r2SCAN predicts that an O atom (bonded to 2 Ga and 1 Zn; 2.87 Å from the defect) at interstitial H (charge -1; as a hydroxyl; nearest metals Zn at 2.4 Å, In at 2.7 Å, Ga at 3.0 Å, Zn at 3.4 Å and Zn at 4.0 Å) in amorphous InGaZnO4 of low density (4.75 g/cm³) (remark: such values missed their lab check; a learned potential made the glass; metals trap two of the electrons, and in HSE06 such forms are almost never as stable as charge +1; includes a lasting rearrangement of the glass) has a ¹⁷O QCC (C_Q) of 5.21 MHz and an EFG asymmetry parameter η of 0.64.
r2SCAN with HSE06 band edges + a polaron self-interaction correction gives S at the O position (SO) in B1 MgO (under the most favourable growth conditions for the dopant, Δμ_S = 0 eV and Δμ_O = -2.6 eV relative to the elemental phases) (remark: not checked against measurements) a defect formation energy of the +1 charge state for E_F at the valence band edge of 1.73 eV.